Simulation summary

## Y4CAsSe2 in P2/m
r2SCAN meta-GGA results
real permittivity ε′ at 633 nm: 9.9
Im(ε) at 633 nm: 4.5

## Cr2TaTe6 in C2/m
r2SCAN+rVV10 results
fractional change in magnetic moment per fractional change in volume: 0.46
bulk modulus: 28.4 GPa